formula	symmetry	case	functional	electronic density of states near the Fermi level (within about 0.4 eV) [states/eV per atom]	degree of spin polarisation around E_F [%]	total magnetic moment per cell [μ_B]	maximum atom-resolved spin moment [μ_B]
tetragonal InCe2Ge2	P4/mbm	neutral vacant indium site, 30-atom supercell	PBEsol	3.436	51.37	8.274	0.609